Simulation summary

Task: estimate the r²SCAN on HSE06 geometries result for the V(C)–V(Si) pair in 4H-carborundum (4H polytype, charge +1, spin 3/2, on the hexagonal site of C and the hexagonal site of Si, about C3v symmetry, nucleus: Si with 3 C at 1.86 to 1.87 Å, 3.27 Å from the atom with the most spin, mean of 3 alike) (remark: a state with opposed spins is lower; not HSE06's ground state; the isotropic part lacks core polarization).
Answer: A_iso(²⁹Si) -2.03 MHz and ²⁹Si dipolar hyperfine coupling T (A∥ = a_iso + 2T) -0.44 MHz

Task: estimate the DD-PBE0 on HSE06 geometries result for a Sc(i) center in elemental silicon-I (charge +1, spin 1, about C3v symmetry, nucleus: Si with 4 Si at 2.34 to 2.45 Å and 1 Sc at 2.82 Å, 2.82 Å from the atom with the most spin, mean of 3 alike) (remark: the ground state is unsure; the isotropic part lacks core polarization).
Answer: A_iso(²⁹Si) -1.10 MHz and ²⁹Si dipolar hyperfine coupling T (A∥ = a_iso + 2T) -4.38 MHz

Task: estimate the DD-PBE0 on HSE06 geometries result for Sn on Si's site in beta-Si3N4 (P63/m) (charge -1, spin 1/2, about Cs symmetry, nucleus: Si with 4 N at 1.71 to 1.73 Å, 5.88 Å from the atom with the most spin, mean of 2 alike) (remark: this charge is never the stable one; the isotropic part lacks core polarization).
Answer: A_iso(²⁹Si) -6.69 MHz and ²⁹Si dipolar hyperfine coupling T (A∥ = a_iso + 2T) -0.31 MHz

Q: What does HSE06 give for N on O's site next to interstitial F in α-quartz SiO2 (P3221) (charge -1, spin 1/2, about C1 symmetry, nucleus: Si with 3 O at 1.66 to 1.72 Å, 1 F at 1.72 Å and 1 N at 1.73 Å, 1.73 Å from the atom with the most spin) (remark: the isotropic part lacks core polarization)?
A: The A_iso(²⁹Si) is 33.0 MHz and the ²⁹Si dipolar hyperfine coupling T (A∥ = a_iso + 2T) is -0.95 MHz.